DFT results

When Al4As2PSb (Pm) is calculated with DFT-PBEsol (remark: doubtful: it includes the strain energy of another functional's geometry), the enthalpy of mixing ΔH$_{mix}$ from the Pmm2 end members Al$_4$As$_3$Sb and Al$_4$P$_3$Sb is 3.968 meV/atom.